DFT results

LDA run on Pd5Au4Ag2 (P-1), Li substituting for Ag, 1 in 6 (remark: doubtful: it includes the strain energy of another functional's geometry) finished: substitutional energy = -1.1 eV
r²SCAN run on RbCN5O2 (P1), Ba substituting for Rb, 1 in 4 (remark: doubtful) finished: substitutional energy = -2.3 eV
r²SCAN run on TiRhPtZn (I-4m2), Mn-on-Rh substitution, with 20% manganese finished: lattice constant a = 4.018 angstrom, c-axis lattice parameter = 7.115 angstrom, average distance from the impurity site to the 12 nearest atoms = 2.755 angstrom, volumetric strain based on volume per atom = 0.601 %
HSEsol run on HfZr4C4N (I4/mmm), (1 1 0)-oriented surface, d_slab = 9.3 Å finished: theoretical bandgap = 0.0 eV
v2-sregTM run on Rb2MgFeH6 (P-3m1), (11-20)-oriented surface, d_slab = 9.0 Å finished: E_vac − E_CBM = 2.0 eV
PET-OMat-S (machine-learned potential) run on Sc2Se (P-3m1), neutral Se monovacancy, 27-site supercell, μ_Se at the Se-rich limit finished: energy of formation = 3.8 eV
r²SCAN run on CsRbMgFeH6 (P3m1) finished: G_VRH = 13.77 GPa, VRH Young's modulus = 34.46 GPa, ΔE_mix vs. P-3m1 Rb2MgFeH6 and P-3m1 Cs2MgFeH6 = 3.204 meV atom⁻¹, Voigt-Reuss-Hill Poisson ratio ν_VRH = 0.251, longitudinal sound velocity v_l (polycrystalline) = 3.590 km s⁻¹, polycrystalline transverse sound velocity = 2.070 km s⁻¹
PBEsol run on In3Te (Pnma), (0 0 1)-oriented surface, d_slab = 16.1 Å (remark: doubtful) finished: DOS within ~0.2 eV of E_F = 0.362 states/eV per atom